Calculated properties

compound; space group; theory; remark; E_form [eV per atom]
Cd3FeO4; Fmmm; DFT-PBE; not the ground state; -0.88
ordered In0.5Al0.5N; I-42d; MACE-MPA-0 (machine-learned potential); -; -0.69